DFT results

| compound | case | theory | min. O-Ti bond distance [Å] | longest O-Ti bond distance [Å] | d(O–Ga_ads) [Å] |
|---|---|---|---|---|---|
| pristine anatase TiO2(101) | surface O atom (bonded to 2 Ti, and to Ga of the adsorbate; level with the adsorbate-free surface's top heavy atom) beside intact adsorbed GaMe3, coverage 0.86 × 10¹⁴ cm⁻² | r2SCAN+rVV10 | 1.86 | 1.90 | 2.14 |